DFT results

r²SCAN+rVV10 predicts that an unsupported (112) nanosheet comprising 8 cationic layers of t-HfO2 (P42/nmc) (indexed on a 3.6 × 3.6 × 5.2 Å cell, with 3 NH3 taken up on each face per 36 Å² cell) (remark: not checked against measurements; the film left that phase as it relaxed, and what it became depends on the search) has a percent change in the distance between cation planes 1 and 2 with respect to the bulk (counting inward from each surface and averaging the two) of -17.7 %, a percent change in the distance between cation planes 2 and 3 with respect to the bulk (counting inward from each surface and averaging the two) of 16.2 %, a percent change in the distance between cation planes 3 and 4 with respect to the bulk (counting inward from each surface and averaging the two) of -14.0 % and a percent change in the distance between cation planes 4 and 5 with respect to the bulk (counting inward from each surface and averaging the two) of 14.6 %.
r²SCAN+rVV10 predicts that an unsupported 6-cation-layer Hf0.5Zr0.5O2 (001) slab cleaved from the monoclinic P21/c phase (Hf and Zr in alternate planes, at +3% biaxial strain, bare) (remark: this method missed its lab check) has a percent change in the distance between cation planes 1 and 2 with respect to the bulk (counting inward from each surface and averaging the two) of 4.9 %, a percent change in the distance between cation planes 2 and 3 with respect to the bulk (counting inward from each surface and averaging the two) of 1.9 % and a percent change in the distance between cation planes 3 and 4 with respect to the bulk (counting inward from each surface and averaging the two) of 2.1 %.
r²SCAN+rVV10 predicts that a vacuum-separated ZrO2 (011) slab containing 8 cation planes and constructed from the non-centrosymmetric orthorhombic structure (space group Pca2_1) (polar axis c, with 1 × (F⁻ added on the positive face and H⁺ added on the negative face) per 38 Å² cell) (remark: not checked against measurements) has a Δd_1,2/d_bulk (cation layers counted from the positive-polarization face) of -22.0 %, a Δd_2,3/d_bulk (cation layers counted from the positive-polarization face) of 10.8 %, a Δd_3,4/d_bulk (cation layers counted from the positive-polarization face) of -3.3 %, a Δd_4,5/d_bulk (cation layers counted from the positive-polarization face) of 2.7 %, a Δd_5,6/d_bulk (cation layers counted from the positive-polarization face) of -2.5 % and a Δd_6,7/d_bulk (cation layers counted from the positive-polarization face) of 4.9 %.